| formula | space group | system | theory | remark | result |
|---|---|---|---|---|---|
| clean Pd(111) | - | ordered monolayer of the thiol C6H6S (R-SH → RS* + ½ H2, R = phenyl), 4.36 molecules/nm², 2 per cell | rev-vdW-DF2 | this kind of calculation missed its lab check; r2SCAN+rVV10's magnetism here may be an artefact; such tilts were far too large | mean tilt angle θ of the tails relative to the surface normal 29 degrees |
| Si dangling bond with three N back-bonds plus an added S atom near the interface between SiO₂ and Si₃N₄ | - | 6.8 Å deep in a-Si₃N₄, measured from interface 1 | TASK | one site in one model; one charge is only metastable; the glass itself may hold the carrier; a lower structure may be missing; the passivant also bonds to other atoms; the passivant doesn't stay bonded at the defect; the defect moves or rebonds away from this site; its rebonding leaves an atom further out short of a bond; the same calculation in HSE06 missed its lab check | (+3/+1) charge transition level above the VBM of amorphous Si₃N₄ -0.38 eV |
| amorphous gallium-zinc oxide (5:1 Ga:Zn) | - | Ga atom (neighbours O at 1.79, 1.84, 1.86 and 1.90 Å; nearest metal Ga at 3.00 Å; 4.54 Å from the defect) at an O vacancy holding one H (charge 0; as H on metal; the missing O was bonded to 2 Ga and 1 Zn; nearest metals Ga at 1.6 Å, Ga at 1.9 Å, Zn at 2.3 Å, Ga at 3.0 Å and Ga at 3.3 Å) | HSE06 on r²SCAN geometries | a learned potential made the glass; this form is never the stable one in HSE06 | s-channel spin population in the atom's projector augmented-wave sphere 0.004 electrons; p spin population ρ_p inside the atom's PAW sphere 0.004 electrons; n_d↑ − n_d↓ in the atom's PAW sphere 0.000 electrons |
| TaC | Fm-3m | free-standing 0.44 nm diameter [100] nanowire, 6 atoms per repeat, as Ta3C3, 300 K, current along the wire | PBEsol + non-self-consistent spin-orbit coupling on rescaled r²SCAN geometries | not checked against measurements; very sensitive to the Fermi level | Sharvin conductance 1.16 G₀; ballistic conductance normalised to cross-sectional area 0.607 ×10¹⁵ S/m²; area-normalized ballistic conductance relative to bulk 0.640; fraction of bulk conductivity at the same constant scattering time 0.516 |
| GaSb | F-43m | recoiling Sb atom, bonded to 4 Ga, 144-atom cell at 0 K, kicked along [1 0.08 0.09], 55° from pointing at a bonded neighbour, on a line that passes 1.6 Å from the Ga atom 4.8 Å ahead, one trajectory after a recoil of 13.1 eV | r²SCAN molecular dynamics | - | distance between the recoiling atom and its original site 7.68 fs into the recoil 0.35 angstrom; distance between the recoiling atom and its original site 10.2 fs into the recoil 0.46 angstrom; distance between the recoiling atom and its original site 15.38 fs into the recoil 0.68 angstrom; distance between the recoiling atom and its original site 23.63 fs into the recoil 1.01 angstrom; distance between the recoiling atom and its original site 35.83 fs into the recoil 1.46 angstrom; distance between the recoiling atom and its original site 53.03 fs into the recoil 2.01 angstrom |
| AlN | - | substitutional oxygen impurity at the nitrogen site paired with a substitutional oxygen impurity at the nitrogen site (O_N–O_N), charge 0, C1 symmetry, atom: the defect's O with the longer distance to its nearest Al, with 3 Al as neighbours | DFT (r2SCAN) | - | largest eigenvalue of the on-site force-constant matrix (all other atoms held fixed) 21.7 eV/Å²; intermediate principal value of the onsite force-constant tensor Φ_ii (all other atoms clamped) 17.4 eV/Å²; smallest eigenvalue of the on-site force-constant matrix with all other atoms held fixed 7.85 eV/Å² |
| gas-phase reaction Ta(CH₃)₃ClF + HF → Ta(CH₃)₃F₂ + HCl | - | - | ωB97X-D3(BJ) | - | singlet TS entropy relative to isolated reactants (T = 298 K, p = 1 bar) -155.9 J/(mol K); ΔZPE‡ (singlet, relative to separated reactants) 1.8 kJ mol⁻¹ |
| Rh interstitial in a-Si₂N₂O | - | in charge state +3, E_F = (E_VBM + E_CBM)/2, averaged over the most favourable site per cell | HSE06 on r²SCAN geometries | not checked against measurements; a learned potential made the glass; the guest binds to a flaw of the glass in some cells | solution energy relative to a free Rh atom 2.72 eV |
| bixbyite In2O3 | Ia-3 | N on O's site next to Zn on In's site, in its lowest form at each charge | hybrid DFT (HSE06) | not checked against measurements | (+3/+4) thermodynamic transition level above the valence band edge 0.86 eV |
| amorphous indium-zinc oxide (2:1 In:Zn) | - | O atom (neighbours In at 2.07 Å (which has 5 O), In at 2.19 Å (6 O), In at 2.29 Å (6 O), In at 2.40 Å (6 O)), defect-free, melt-quenched sample 5, broadened by 1 eV, energy scale aligned to the experimental peak of ZnO | r²SCAN with half a core hole | such values missed their lab check; a learned potential made the glass | X-ray absorption onset E_onset at the O K edge (0.25 Mb criterion) 530.45 eV; centre of gravity of the oxygen K-edge X-ray absorption spectrum over 528–548 eV 538.22 eV; energy position of peak 1 of 3 in the O K-edge X-ray absorption near-edge structure 532.7 eV; energy position of oxygen K-edge XANES peak 2 of 3 537.9 eV; energy of the 3rd of 3 peaks in the O K-edge XAS spectrum 539.8 eV |
| ring-opening reaction of cyclo[CCCHCHCHCH]* to adsorbed CCHCHCHCHC over Ir(100) | - | - | harmonic transition-state theory on RPBE//rev-vdW-DF2 | - | log10(k_1/s⁻¹), forward step, T = 200 °C -5.7; log10(k_1/s⁻¹), forward step, T = 300 °C -2.4; log10(k_1/s⁻¹), forward step, T = 400 °C -0.1; common logarithm of the rate constant of the back reaction in s⁻¹ at 300 °C 1.0 |
| HfZrO4 | Pc | Ta on Hf's site next to interstitial O, polar orthorhombic phase, Hf and Zr in alternate (001) planes, charge +1, on the O site with 2 Zr at 2.04 to 2.16 Å and 1 Hf at 2.13 Å | DFT (r2SCAN) | such values missed their lab check | initial-state ΔE_B(O 1s), defective minus perfect crystal, for a single atom 3.2 Å from the defect centre (lower signed value of 2 site types there) 0.24 eV; O 1s BE shift vs. defect-free bulk in the initial-state approximation (single atom 3.2 Å from the defect centre, higher-valued of 2 environments at this distance) 0.64 eV; initial-state shift in O 1s core-electron binding energy (ΔCEBE) from its perfect-crystal value, for a single atom 3.3 Å from the defect center 0.12 eV; initial-state shift in O 1s core-electron binding energy (ΔCEBE) from its perfect-crystal value, for a single atom 3.4 Å from the defect center 0.55 eV; mean initial-state O 1s binding energy shift of 2 atoms at 3.8 Å from the defect centre, relative to the pristine crystal 0.03 eV |
| the reaction SiH3OCH(CH2N(CH3)2)(CH3)* → SiH2OCH(CH2N(CH3)2)(CH3)* + H* on Ni(111) | - | - | harmonic transition-state theory on rev-vdW-DF2 | this method missed its lab check on barriers; the path may rise further; it probably has a faster way to split; only an estimate, as no saddle converged | log10(k_1/s⁻¹), forward step, T = 200 °C 9.8; log10(k_1/s⁻¹), forward step, T = 300 °C 10.2; log10(k_1/s⁻¹), forward step, T = 400 °C 10.5; log10 k_b (s⁻¹ per site, unit coverages) at 300 °C -5.2; base-10 logarithm of the reactive sticking coefficient at 300 °C -0.1 |
| Si | - | substitutional platinum paired with substitutional sulfur (Pt_Si–S_Si), M_tot = 0 μ_B at q = +2, M_tot = 1 μ_B at q = +1 | hybrid DFT (HSE06) | such values missed their lab check | relaxation energy in charge state +2, from the equilibrium geometry of charge state +1 0.12 eV; HR factor, q = +2, starting at the q = +1 geometry 5.6; effective phonon frequency ħΩ for charge state +2 in the +2/+1 configuration coordinate diagram 22 meV; relaxation energy in charge state +1, from the equilibrium geometry of charge state +2 0.12 eV; HR factor, q = +1, starting at the q = +2 geometry 5.5; effective phonon frequency ħΩ for charge state +1 in the +2/+1 configuration coordinate diagram 22 meV |
| gaseous Mg(NHMe)2 | - | name: bis(methylamido)magnesium | binary-encounter-Bethe (BEB) theory on G0W0 levels//ωB97X-D3(BJ) | this method missed its lab check | peak total electron-impact ionisation cross-section 15.1 Å² |
| amorphous mixed oxide of indium, gallium and zinc in the atomic proportions 10:1:1 | - | In atom (bonded to 6 O; 3.72 Å from the defect) at an O vacancy (charge +2; the missing O was bonded to 4 In; nearest metals In at 2.3 Å, In at 2.5 Å, In at 2.5 Å, In at 3.1 Å and In at 3.6 Å) | DFT (r2SCAN) | not checked against measurements; a learned potential made the glass; without the cell's charged background, about 0.2 eV higher per unit of positive charge; with the core hole its sign may differ | In 1s BE shift (initial state only) vs. mean In BE of the defect-free film 0.01 eV; initial-state contribution to the In 1s binding energy shift, referenced to the same atom with no defect present 0.35 eV |
| cyclo[C(O)CCH₂CHCHCCHCH]* → cyclo[C(O)CCHCHCHCCHCH]* + H* on Rh(100) | - | - | harmonic transition-state theory on optB88-vdW//rev-vdW-DF2 | the same calculation in rev-vdW-DF2 missed its lab check on barriers | log10(k_1/s⁻¹), forward step, T = 200 °C 5.4; log10(k_1/s⁻¹), forward step, T = 300 °C 6.8; log10(k_1/s⁻¹), forward step, T = 400 °C 7.8; log10 k_b (s⁻¹ per site, unit coverages) at 300 °C 5.0 |
| bare monoclinic HfO2(-111) | - | surface Hf atom (bonded to 6 O, and to S of the adsorbate; 1.1 Å below the adsorbate-free surface's top heavy atom) beside intact adsorbed BuSH, coverage 0.76 per nm² | HSE06 ΔSCF on r²SCAN+rVV10 geometries | its lab check passed, but had no case like this; less sure for a transition metal in a compound | Hf 4f7/2 core-level shift with respect to the substrate line 0.18 eV |
| reaction Hf(NH2)Cp2Cl2* → HfCp2(NH)Cl2* + H* on Hf/N-terminated HfN(100) | - | - | harmonic transition-state theory on optB88-vdW//rev-vdW-DF2 | the same calculation in rev-vdW-DF2 missed its lab check on barriers | log10 k_b (s⁻¹ per site, unit coverages) at 300 °C 3.2 |
| H diffusion along the Σ5 (310)[001] symmetric tilt grain boundary in fcc Au | - | - | DFT-PBEsol | the same calculation in r2SCAN missed its lab check | diffusion activation energy along [001], including any defect formation 0.11 eV; diffusion activation energy along [13̄0], including any defect formation 0.20 eV; activation energy in the easiest direction minus the bulk value -0.01 eV; activation energy in the easiest direction minus the bulk value, plus the segregation energy -0.39 eV |
| cubic diamond (C) | - | substitutional sulfur paired with substitutional silicon (S_C–Si_C), charge -1, spin 1/2, about Cs symmetry, nucleus: C with 3 C at 1.50 Å and 1 S at 1.97 Å, with the most spin | PBEsol on HSE06 geometries | - | isotropic ¹³C hyperfine coupling constant 156 MHz; ¹³C anisotropic hyperfine parameter b (A∥ = a + 2b) 32.3 MHz; local spin population from Voronoi analysis 0.278 electrons |
| amorphous mixed oxide of indium, gallium and zinc in the atomic proportions 3:1:1 | - | Zn atom (bonded to 4 O; 2.98 Å from the defect) at an O vacancy holding two H (charge 0; as two H on metals; the missing O was bonded to 3 In and 1 Zn; nearest metals In at 2.1 Å, In at 2.1 Å, Zn at 2.3 Å, In at 2.5 Å and Zn at 2.9 Å) | LAK on r²SCAN geometries | such values missed their lab check; a learned potential made the glass | ⁶⁷Zn C_Q 18.3 MHz |
| HBr on GaN(101̄0) with every top Ga capped by one NH₂ and every top N capped by one H | - | not dissociated, surface concentration 1.01E14 cm-2 | r²SCAN+rVV10 | at best metastable, as a reacted form is lower in r2SCAN+rVV10 | net charge of the adsorbed species by Bader partitioning -0.01 e; adsorbate-induced shift of the vacuum level -0.10 eV |
| loss of one H atom from adsorbed CH₃OH to the Ru(0001) surface, leaving CH₃O* and H*, at a CO precoverage of 9.8 per nm² | - | supercell area of 1.02 nm² | rev-vdW-DF2 | this method missed its lab check on clean surfaces' barriers; the barrier may be too high, as the path starts above the reactants' lowest state; any barrier to entering the layer is left out | TS energy vs. gas-phase reactant 0.02 eV |